DFT results

Crystal & Space group & Case & Theory & Work function [eV] \\
\hline
Y3C & Immm & (010) surface, 9.9 Å film & HSE12s & 2.62 \\
(10-11) Ni$_2$P$_2$Ta surface & P-3m1 & 13.8 Å film & optB86b-vdW & 4.72 \\